{"compound": "one added water molecule (whole or as two hydroxyls) in amorphous In-Ga-Zn oxide (In:Ga:Zn = 3:1:2)", "system": "charge 0, as two hydroxyls, with O bonded to Ga at 2.10 Å, In at 2.31 Å, In at 2.42 Å, and O bonded to Ga at 1.93 Å, In at 2.12 Å, Zn at 2.40 Å", "method": "r²SCAN", "remark": "a learned potential made the glass", "highest local vibrational mode frequency of the defect (harmonic, frozen host) [cm⁻¹]": 3601, "mean Bader atomic charge QB of the specified O atoms [e]": -1.29}
{"compound": "gas-phase reaction P(iBu)3 → PH(iBu)2 + Me2C=CH2", "method": "r²SCAN-D4//PBE0-D3(BJ)", "remark": "not checked against measurements", "HTS − H_reactants at 298 K, single step [kJ mol⁻¹]": 280.3}
{"compound": "O vacancy close to the SiO2/GaN interface for the two polar orientations of GaN", "system": "interface 2, GaN (000-1) (N face)/amorphous SiO2, d = 4.1 Å into the SiO2, site bonded to 2 Si atoms", "method": "HISS", "remark": "one site in one model; shallow levels aren't counted", "lowest-energy charge state with the Fermi level at the GaN valence band edge [e]": 2, "stable charge q at the GaN conduction-band edge Fermi level position [e]": 0.00}
{"compound": "N dangling bond bonded to three Ga in the Al2O3/GaN(0001) interfacial region", "system": "1.1 Å into the GaN from interface 2, the N face, (000-1), of GaN against Al2O3, total charge +1, reaction: among the atoms of N-H + H on an anion, a step that breaks N-H and O-H and forms N-H, Al-O and O-H", "method": "HISS", "remark": "one path at one site in one model; a more direct path may be much lower; not checked against measurements", "ETS relative to isolated DB⁰ + H2(g) + h⁺ at the GaN VBM [eV]": -3.37}
{"compound": "(0001)-oriented β-Si3N4 with surface concentrations of 6.0 × 10¹⁴ NH2/cm² and 6.0 × 10¹⁴ NH/cm²", "system": "C atom (in C8H10O2Ru; bonded to 3 C and Ru; one of 2 alike) of the adsorbed product of the step Ru(dmbd)(CO)3 → Ru(dmbd)(CO)2* + CO (dmbd = 2,3-dimethylbutadiene), at a coverage of 0.67/nm²", "method": "r²SCAN ΔSCF on r²SCAN+rVV10 geometries", "remark": "not checked against measurements; the product may have lower forms", "core-level C 1s binding-energy shift (relative to C bonded to 3 C and Ru in gaseous Ru(dmbd)(CO)3) [eV]": -2.04, "initial-state part of the C 1s shift (relative to C bonded to 3 C and Ru in gaseous Ru(dmbd)(CO)3) [eV]": -1.20, "final-state (screening) part of the C 1s shift (relative to C bonded to 3 C and Ru in gaseous Ru(dmbd)(CO)3) [eV]": -0.84}
{"compound": "CH2C(CH2)CO on the (0001) surface of ruthenium", "method": "r²SCAN+rVV10//rev-vdW-DF2", "remark": "the same calculation in rev-vdW-DF2 missed its lab check", "E_f [CH4(g)/H2O(g)/H2(g) reference] [eV]": 3.69}
{"compound": "reaction N(CH3)2* + NH3* → HN(CH3)2* + NH2* on Mo/N-terminated β-Mo2N(001)", "method": "harmonic transition-state theory on rev-vdW-DF2", "remark": "this method missed its lab check on barriers", "log10 of the backward rate constant in site⁻¹ s⁻¹ at 300 °C and unit coverages": 11.1}
{"compound": "low-density amorphous InGaZnO4 (4.75 g/cm³)", "system": "Ga atom (bonded to 4 O at 1.83 to 1.91 Å), pristine, quenched model 7", "method": "r²SCAN with semicore states", "remark": "such values missed their lab check; a learned potential made the glass", "⁷¹Ga QCC (C_Q) [MHz]": 19.6}
{"compound": "CaCu5-type SrCu5", "system": "r2SCAN-relaxed structure", "method": "HSE06", "Sharvin conductance per unit area through the (0001) plane [×10¹⁵ S/m²]": 0.870, "Sharvin conductance per unit area through the (10-10) plane [×10¹⁵ S/m²]": 0.557, "Sharvin conductance per unit area through the (11-20) plane [×10¹⁵ S/m²]": 0.579, "Sharvin conductance per unit area through the (10-11) plane [×10¹⁵ S/m²]": 0.791}
{"compound": "C", "space_group": "Fd-3m", "system": "F on C's site, charge -2, spin 1/2, about Cs symmetry, nucleus: C with 4 C at 1.46 to 1.55 Å, 1.46 Å from the atom with the most spin", "method": "HSE06", "¹³C hyperfine tensor eigenvalue with the smallest absolute value [MHz]": -24.1, "¹³C hyperfine tensor eigenvalue with the second-largest absolute value [MHz]": -26.9, "A(¹³C) principal value (largest in magnitude) [MHz]": -27.5, "core contribution to A_iso(¹³C) [MHz]": 3.42}
{"compound": "the D513 Ni2Al3(11-20) / 7 atomic planes of N-terminated rock-salt TiN(111) / D513 Ni2Al3(11-20) junction", "system": "listed from the bottom up, matched at 3:14:3 surface cells, strained by up to 4.1%, each crystal's close-packed rows turned from the last one's by 17° then 17°", "method": "LDA + Landauer transport", "remark": "the same calculation in r2SCAN missed its lab check on sharp joins of pure metals; an idealized interface; its magnetic state is unsure; a lower structure may exist", "spin-up specific resistance [fΩ m²]": 11.6, "spin-down resistance-area product [fΩ m²]": 11.6}
{"compound": "(OH + H)/Si0.5Ge0.5(100) (Si–OH and Ge–H on each dimer, alternate sides of the row)", "system": "O atom (in C2H4O2; bonded to C, and to Si of the surface) of reacted acetic acid (inserted into a surface Ge-Si bond), at a coverage of 0.82/nm²", "method": "r²SCAN on r²SCAN+rVV10 geometries", "remark": "one random arrangement of the alloy; other products may be lower", "Bader effective charge of oxygen in the ground state [e]": -1.42, "final-state Bader charge of O, including the core-hole charge [e]": -0.83, "increase in the adsorbate's Bader electron population with the core hole (an overestimate of the charge transfer)": 0.35}
{"compound": "SiCl3F adsorbate on (021)-oriented C49 TiSi2 terminated by its Si plane (lattice constants a < c < b)", "method": "detailed balance with unit sticking on r²SCAN+rVV10//rev-vdW-DF2", "remark": "the same calculation in rev-vdW-DF2 missed its lab check on binding energies", "log10 k_des(200 °C) in s⁻¹": 13.0, "log10 k_des(300 °C) in s⁻¹": 13.4, "log10 k_des(400 °C) in s⁻¹": 13.7}
{"compound": "hydroxylated α-Al2O3(0001) surface with 15.3 bridging OH groups per nm²", "system": "band of the O-H stretch of OH bonded to two Al (the higher in wavenumber of 2 such; one mode per cell) at the reacting site before the step O-H* + SiH3(NSi2H6) → O-SiH3* + disilazane, computational cell 1.4 nm² in area", "method": "r²SCAN+rVV10", "bond length averaged over the stretching bonds [Å]": 0.957, "k∥ (Cartesian, interatomic, along the bond) [eV/Å²]": 51.1}
{"compound": "α-germanium telluride", "space_group": "#160", "system": "Ti substitutional on Ge", "method": "r²SCAN+rVV10", "titanium Bader net charge at a total defect charge of +2 [e]": 1.51, "titanium Bader net charge at a total defect charge of +1 [e]": 1.41, "titanium Bader net charge at a total defect charge of 0 [e]": 1.24}
{"compound": "NaCl-type AlN with 33.3% Mg and 16.7% Ta substitution on the cation sublattice", "system": "zero stress, one Al24Mg16Ta8N48 special quasirandom structure (SQS)", "method": "HSE06 on r²SCAN+rVV10 geometries", "remark": "this method missed its lab check", "calculated band gap (counting any defect levels) [eV]": 2.10}
{"compound": "a free-standing (010) film of 6 cation layers cut from monoclinic (P21/c) Hf0.5Zr0.5O2", "system": "Hf and Zr in alternate planes, at +3% biaxial strain, bare", "method": "one-shot HSE06 on r²SCAN+rVV10 orbitals and geometries", "remark": "not checked against measurements", "surface energy γ (mean of both faces, relative to the equally strained crystal) [J m⁻²]": 1.68, "E − E_bulk(monoclinic P21/c, unstrained) [meV per cation]": 533.8, "energy of the equally strained parent crystal relative to the unstrained bulk monoclinic (P21/c) phase [meV per cation]": 42.0}
{"compound": "amorphous indium gallium zinc oxide (In:Ga:Zn = 5:1:3 in atomic ratio) with interstitial oxygen", "system": "site relaxing to a peroxide at q = 0, with O–Ga = 1.87 Å and O–In = 2.20 Å on one O, O–Zn = 1.98 and 2.07 Å on the other", "method": "HSE06 (relaxed in HSE06)", "remark": "a learned potential made the glass; not checked against measurements, and a related check on crystals missed; one site in one model", "charge-state transition level (-/0) under the CBM [eV]": 0.31, "charge-state transition level (2-/-) under the CBM [eV]": 0.77, "charge-state transition level (2-/0) referenced to the VBM [eV]": 1.62, "charge-state transition level (-/0) referenced to the VBM [eV]": 1.85, "charge-state transition level (2-/-) referenced to the VBM [eV]": 1.39}
{"compound": "reaction of adsorbed Al(C2H5)3 with adsorbed TiF4 to give adsorbed Al(C2H5)3F and adsorbed TiF3 on Al-terminated γ-TiAl(110)", "method": "harmonic transition-state theory on RPBE//rev-vdW-DF2", "remark": "may include the slab's own magnetism; a lower minimum than the products' lies just after the saddle; only an estimate, as no saddle converged", "log10 of the backward rate constant in site⁻¹ s⁻¹ at 300 °C and unit coverages": 6.2}
{"compound": "the gas-phase reaction As(OMe)3 + NH3 → As(NH2)(OMe)2 + MeOH", "method": "r²SCAN-D4//PBE0-D3(BJ)", "remark": "not checked against measurements", "heat of reaction at 298 K (ΔH, negative if exothermic) [kJ mol⁻¹]": 28.1}
{"compound": "Al adatom on a freestanding GaSe monolayer", "method": "r²SCAN+rVV10+SOC", "remark": "one charge is never the lowest in HSE06 (negative U); such values missed their lab check", "charge-state transition level (0/+) referenced to the VBM [eV]": 1.86, "charge-state transition level (0/+) under the CBM [eV]": 0.71, "CTL (+1/0) w.r.t. vacuum [eV]": -4.20, "charge-state transition level (-/0) referenced to the VBM [eV]": 1.96, "charge-state transition level (-/0) under the CBM [eV]": 0.61, "CTL (0/-1) w.r.t. vacuum [eV]": -4.10}
{"compound": "the aqueous cleavage of the Si-O bond of Si(NHSiH3)2(OH)-OSiH3 (a cluster model of silicon oxynitride) by water (helped by H3PO4)", "system": "3 further explicit waters, etchant at 1 mol/L, associative path", "method": "LC-ωPBE-D3(BJ)/SMD//B3LYP-D4", "remark": "this method missed its lab check", "relative Gibbs energy of the post-reaction complex (25 °C, separated reactants as zero) [kJ mol⁻¹]": 32.6}
{"compound": "polar orthorhombic (Pca21) ZrO2 with La on 6.25% of the cation sites and compensating vacancies on 1.56% of the O sites, with the dopants filling adjacent cation planes in turn, normal to the polar phase's b axis", "system": "stress-free, Zr30La2O63 cell", "method": "LDA", "remark": "not checked against measurements", "bulk modulus K (VRH) [GPa]": 212, "shear modulus G (VRH) [GPa]": 98}
{"compound": "amorphous In-Zn-O with In:Zn = 1:1", "system": "In atom (bonded to 5 O and 1 H; to 5 O without the defect; 2.09 Å from the defect) at interstitial H (charge -1; as H on metal; nearest metals Zn at 1.6 Å, In at 2.1 Å, In at 2.3 Å, Zn at 2.6 Å and Zn at 3.1 Å)", "method": "r²SCAN", "remark": "not checked against measurements; a learned potential made the glass; usually not the lowest form at this charge; includes a lasting rearrangement of the glass; without the cell's charged background, about 0.2 eV higher per unit of positive charge; with the core hole its sign may differ", "initial-state In 1s core-level shift (CLS) from the mean In binding energy in the defect-free film [eV]": 0.58, "In 1s binding energy shift in the initial-state approximation, relative to the same atom without the defect [eV]": 0.43}
{"compound": "unimolecular gas-phase decomposition of GeCl2(NH3) to GeCl2 + NH3", "method": "ωB97M-V//ωB97X-D3(BJ)", "remark": "not checked against measurements", "BDE(0 K) [eV]": 0.84}
{"compound": "dinickel silicide", "space_group": "#62", "system": "randomly distributed Ni vacancies, Ni-site fraction 9%, overall site fraction 6.2/100", "method": "LDA on PBEsol geometries", "density of states at the Fermi level [states/(eV atom)]": 0.44}
{"compound": "molybdenum", "space_group": "#229", "system": "surface step with line direction [001] on the (110) plane, unreconstructed, monatomic step, from vicinal (210), terrace width 6.6 Å", "method": "LDA on rescaled PBEsol geometries", "remark": "such dipoles came out smaller than the few measured ones", "step-edge dipole p_step per unit cell along the step (positive if the work function drops) [D]": 0.265}
{"compound": "3-layer stack of WSi2N4 in AbBcBbA CaAbAaC AbBcBbA stacking", "system": "anion positions in capital letters, lowest atomic plane first", "method": "rev-vdW-DF2 with spin-orbit coupling", "remark": "not checked against measurements", "projected weight of the lowest-energy conduction band state on layer 2 from the bottom [%]": 0.00, "projected weight of the lowest-energy conduction band state on layer 3 from the bottom [%]": 50}
{"compound": "clean Si(111)-2×2 with adatoms", "system": "reaction NH3(g) → NH2* + H* (dissociative adsorption; NH2 goes to the Si adatom and H to the Si rest atom) at an adatom and the nearest rest atom (bare Si and bare Si), simulation box cross-sectional area: 1.54 nm2", "method": "transition-state theory on HSE06-D3(BJ)//r²SCAN+rVV10", "remark": "r2SCAN+rVV10 missed its lab check on barriers; a spin crossing wasn't calculated; its electronic state is in doubt; the surface has already gained unpaired spins", "log10 surface reaction rate constant (s⁻¹, from the adsorbed state, 400 °C)": 8.3, "log10 surface reaction rate constant (s⁻¹, from the adsorbed state, 600 °C)": 9.2, "log10 surface reaction rate constant (s⁻¹, from the adsorbed state, 800 °C)": 9.8, "log10 surface reaction rate constant (s⁻¹, from the adsorbed state, 1000 °C)": 10.3}
{"compound": "isolated Cu adatom at a close-packed step of the Cu(100) surface", "method": "transition-state theory on r²SCAN+rVV10", "remark": "this method missed its lab check on barriers", "terrace hopping rate per path at 25 °C [s⁻¹]": 130, "terrace hopping rate per path at 100 °C [s⁻¹]": 16000, "terrace hopping rate per path at 250 °C [s⁻¹]": 4.1e+06, "terrace hopping rate per path at 400 °C [s⁻¹]": 8.6e+07}
{"compound": "gas-phase reaction InPhCl2 → InCl2 + Ph", "method": "a collision-limit estimate on PBE0-D3(BJ)", "remark": "not checked against measurements", "log10 of the upper limit to the high-pressure-limit rate constant (s⁻¹) at 200 °C": -12.4, "log10 of the upper limit to the high-pressure-limit rate constant (s⁻¹) at 300 °C": -6.9, "log10 of the upper limit to the high-pressure-limit rate constant (s⁻¹) at 400 °C": -2.9}
{"compound": "the reaction Ir(Me-amd)(CO)2* → Ir(Me-amd)(CO)* + CO* on Ir(111)", "system": "Me-amd: N,N'-dimethylacetamidinate", "method": "harmonic transition-state theory on rev-vdW-DF2", "remark": "this method missed its lab check on barriers", "log10 of the forward rate constant in s⁻¹ at 200 °C": 8.9, "log10 of the forward rate constant in s⁻¹ at 300 °C": 9.0, "log10 of the forward rate constant in s⁻¹ at 400 °C": 9.0, "log10 of the backward rate constant in site⁻¹ s⁻¹ at 300 °C and unit coverages": 8.0, "reactive sticking coefficient at 300 °C (log10)": 0.0}